First-principles data

IrRhSn4 [P4/mmm]
functional: PET-OMat-S (machine-learned potential)
G_VRH: 22.56 GPa
E_Hill: 63.07 GPa
elastic stiffness coefficient c11: 133.1 GPa
elastic stiffness coefficient c12: 90.45 GPa
elastic stiffness coefficient c13: 86.29 GPa
elastic stiffness coefficient c33: 135.5 GPa

LaPO4 [I41/a]
functional: SevenNet-l3i5 (machine-learned potential)
G_VRH: 39.17 GPa
E_Hill: 106.9 GPa
elastic stiffness coefficient c11: 204.3 GPa
elastic stiffness coefficient c12: 106.7 GPa
elastic stiffness coefficient c13: 98.23 GPa
elastic stiffness coefficient c33: 174.9 GPa
experiment: LaPO4 (monazite, P21/c): shear modulus 52 GPa, Young's modulus 133 GPa